| crystal | space group | method | E_f [eV atom⁻¹] |
|---|---|---|---|
| Y₈C₃I₉ | #12 | r2SCAN+rVV10 | -1.24 |